Within transition-state theory on rev-vdW-DF2//r2SCAN+rVV10, the reaction MeSH → SMe* + H* (by S-H scission; MeSH = methanethiol) on amorphous HfO2 with 6.7 OH per nm² (1.19 nm² cell, gas at 10 Pa) (remark: this method missed its lab check on sticking probabilities; one patch of a glass that a learned potential made; other bonds change too; with estimated vibrations) is found to have a log10 of the rate constant of the reaction from the adsorbed state in s⁻¹ (250 °C) of 9.5.

The reaction Si-H* + HfCl4 → Si-HfCl3* + HCl on 4H-SiC(0001), with one H on each top Si atom (0.98 nm² cell, gas at 10 Pa) was studied in transition-state theory on HSE06-D3(BJ)//r2SCAN+rVV10 (remark: r2SCAN+rVV10 missed its lab check on sticking probabilities; on the hexagonally stacked one of this polytype's two terraces; with estimated vibrations), where its log10 of the rate constant of the reaction from the adsorbed state in s⁻¹ (250 °C) equals -13.1.

Within transition-state theory on rev-vdW-DF2//r2SCAN+rVV10, the reaction HfCp(NMe2)3 → Hf(C5H5)(NMe2)2* + NMe2* (HfCp(NMe2)3 = (cyclopentadienyl)tris(dimethylamido)hafnium) at a full inhibitor layer of hexanethiol (bound by HexSH → C6H13S* + ½ H2; 5.7 per nm²) on clean Ru(0001) (1.57 nm² cell, gas at 10 Pa) (remark: not checked against measurements; a structure isn't fully relaxed; a surface atom is drawn up, over an unknown barrier; from a constrained structure, not a true saddle; the inhibitors move aside, over an unknown barrier; with estimated vibrations) is found to have a log10 of the rate constant of the reaction from the adsorbed state in s⁻¹ (250 °C) of -59.0.

The reaction Ru(EtCp)2 → Ru(EtCp)* + EtCp* (Ru(EtCp)2 = bis(ethylcyclopentadienyl)ruthenium) at a full inhibitor layer of pyridine (bound by pyridine → C5H4N* + ½ H2; 4.6 per nm²) on bare Mo(110) (1.54 nm² cell, gas at 10 Pa) was studied in transition-state theory on rev-vdW-DF2//r2SCAN+rVV10 (remark: not checked against measurements; from a constrained structure, not a true saddle; with estimated vibrations), where its log10 of the rate constant of the reaction from the adsorbed state in s⁻¹ (250 °C) equals -51.1.

The reaction O-H* + RuCpEt(CO)2 → O-Ru(C5H5)(CO)2* + C2H6 (RuCpEt(CO)2 = dicarbonyl(cyclopentadienyl)(ethyl)ruthenium) at a full inhibitor layer of bis(dimethylamino)dimethylsilane (bound by SiMe2(NMe2)2 + H* → SiC4H12N* + C2H7N; 0.7 per nm²) on methylated a-SiO₂ slab modeling SiOCH, bearing 2.8 Si-CH₃ groups and 1.4 OH groups per nm² (1.45 nm² cell, gas at 10 Pa) was studied in transition-state theory on ωB97M-V//r2SCAN+rVV10 (remark: not checked against measurements; an unconfirmed saddle; one patch of a glass that a learned potential made; the slab may have a lower form; with estimated vibrations), where its log10 of the rate constant of the reaction from the adsorbed state in s⁻¹ (250 °C) equals -8.2.

Within transition-state theory on optB88-vdW//r2SCAN+rVV10, the reaction WCl5 → WCl5* (between the inhibitors) at a full inhibitor layer of bis(dimethylamino)dimethylsilane (bound by SiMe2(NMe2)2 → SiC4H12N* + C2H6N*; 1.3 per nm²) on clean W(110) (1.48 nm² cell, gas at 10 Pa) (remark: not checked against measurements; from a constrained structure, not a true saddle; the adsorbed precursor is ionized, so this holds only at about one per cell; the top may be a constrained point on the way into the layer; with estimated vibrations) is found to have a log10 of the rate constant of the reaction from the adsorbed state in s⁻¹ (400 °C) of 9.9.

The reaction Ru(tmm)(CO)3 → Ru(tmm)(CO)2* + CO (Ru(tmm)(CO)3 = tricarbonyl(trimethylenemethane)ruthenium) at a full inhibitor layer of butanoic acid (bound by nPrCOOH + NH2* → C4H7O2* + NH3; 4.3 per nm²) on NH₂/NH-terminated amorphous Si₃N₄ (4.3 NH₂/nm², 4.3 NH/nm²) (1.16 nm² cell, gas at 10 Pa) was studied in transition-state theory on optB88-vdW//r2SCAN+rVV10 (remark: not checked against measurements; from a constrained structure, not a true saddle; its edge-sharing tetrahedra may be unusually reactive; one patch of a glass that a learned potential made; the slab has a lower form; with estimated vibrations), where its log10 of the rate constant of the reaction from the adsorbed state in s⁻¹ (250 °C) equals -20.7.

Within transition-state theory on optB88-vdW//r2SCAN+rVV10, the reaction [C2H3O2]* + Hf(NMe2)4 → NMe2* + [C2H3O2]Hf(NMe2)3* (Hf(NMe2)4 = tetrakis(dimethylamido)hafnium) at a full inhibitor layer of acetic acid (bound by AcOH + OH* → C2H3O2* + H2O; 4.5 per nm²), less one molecule per cell, on hydroxylated m-ZrO₂(1̄11) surface (4.5 bridging OH/nm²) (1.33 nm² cell, gas at 10 Pa) (remark: not checked against measurements; an unconfirmed saddle; with estimated vibrations) is found to have a log10 of the rate constant of the reaction from the adsorbed state in s⁻¹ (250 °C) of 0.6.

The reaction ethanedithiol → C2H5S2* + H* (by S-H scission, with the H going to the surface's N; ethanedithiol = 1,2-ethanedithiol) on clean TiN(100) (1.16 nm² cell, gas at 10 Pa) was studied in transition-state theory on rev-vdW-DF2//r2SCAN+rVV10 (remark: this method missed its lab check on sticking probabilities; its electronic state is in doubt), where its log10 of the rate constant of the reaction from the adsorbed state in s⁻¹ (250 °C) equals 11.4.

Within transition-state theory on HSE06-D3(BJ)//r2SCAN+rVV10, the reaction O-H* + Ru(EtCp)2 → O-Ru(EtCp)* + EtCpH (Ru(EtCp)2 = bis(ethylcyclopentadienyl)ruthenium) at a full inhibitor layer of aniline (bound by aniline + OH* → C6H6N* + H2O; 2.7 per nm²) on amorphous TiO₂ surface bearing 4.1 OH groups per nm² (1.46 nm² cell, gas at 10 Pa) (remark: not checked against measurements; one patch of a glass that a learned potential made; with estimated vibrations) is found to have a log10 of the rate constant of the reaction from the adsorbed state in s⁻¹ (250 °C) of -15.0.

The reaction [C2H3O2]* + AlMe3 → Me* + [C2H3O2]AlMe2* (AlMe3 = trimethylaluminium) at a full inhibitor layer of acetic acid (bound by AcOH → C2H3O2* + ½ H2; 6.7 per nm²), less one molecule per cell, on bare Cu(111) (1.48 nm² cell, gas at 10 Pa) was studied in transition-state theory on optB88-vdW//r2SCAN+rVV10 (remark: not checked against measurements; with estimated vibrations), where its log10 of the rate constant of the reaction from the adsorbed state in s⁻¹ (250 °C) equals 6.1.

Within transition-state theory on HSE06-D3(BJ)//r2SCAN+rVV10, the reaction O-H* + HfCp2Cl2 → O-Hf(C5H5)Cl2* + CpH (HfCp2Cl2 = dichlorobis(cyclopentadienyl)hafnium) on amorphous Ta₂O₅ surface bearing 4.7 OH groups per nm² (1.27 nm² cell, gas at 10 Pa) (remark: r2SCAN+rVV10 missed its lab check on sticking probabilities; one patch of a glass that a learned potential made; the slab has a lower form; with estimated vibrations) is found to have a log10 of the rate constant of the reaction from the adsorbed state in s⁻¹ (250 °C) of 0.3.

Within transition-state theory on ωB97M-V//r2SCAN+rVV10, the reaction O-[C3H9Si]* + HfCl4 → O-HfCl3* + [C3H9Si]Cl at a full inhibitor layer of (dimethylamino)trimethylsilane (bound by SiMe3(NMe2) + H* → SiC3H9* + C2H7N; 2.7 per nm²), less one molecule per cell, on amorphous WO₃ with 4.1 × 10¹⁴ OH/cm² (model of W native oxide) (1.46 nm² cell, gas at 10 Pa) (remark: not checked against measurements; one patch of a glass that a learned potential made; with estimated vibrations) is found to have a log10 of the rate constant of the reaction from the adsorbed state in s⁻¹ (250 °C) of -7.7.

The reaction [C4H7O2]* + MoCl5 → Cl* + [C4H7O2]MoCl4* at a full inhibitor layer of butanoic acid (bound by nPrCOOH + OH* → C4H7O2* + H2O; 4.5 per nm²), less one molecule per cell, on amorphous Al₂O₃ surface bearing 7.2 OH groups per nm² (1.11 nm² cell, gas at 10 Pa) was studied in transition-state theory on optB88-vdW//r2SCAN+rVV10 (remark: not checked against measurements; an unconfirmed saddle; one patch of a glass that a learned potential made; the reference layer relaxed to a lower form; the slab has a lower form; with estimated vibrations), where its log10 of the rate constant of the reaction from the adsorbed state in s⁻¹ (400 °C) equals -0.7.

The reaction butanal → C4H7O* + H* (as an enolate) on Cu2O(100) with 5.6 bridging OH per nm² (a model of copper's native oxide) (1.43 nm² cell, gas at 10 Pa) was studied in transition-state theory on HSE06-D3(BJ)//r2SCAN+rVV10 (remark: r2SCAN+rVV10 missed its lab check on sticking probabilities; a lower path may exist; with estimated vibrations), where its log10 of the rate constant of the reaction from the adsorbed state in s⁻¹ (250 °C) equals -4.6.

The reaction Si-H* + TiBr4 → Si-TiBr3* + HBr on Si(100)-(2×1) with two H per dimer, one on each dimer atom (1.18 nm² cell, gas at 10 Pa) was studied in transition-state theory on rev-vdW-DF2//r2SCAN+rVV10 (remark: this method missed its lab check on sticking probabilities; with estimated vibrations), where its log10 of the rate constant of the reaction from the adsorbed state in s⁻¹ (250 °C) equals -2.8.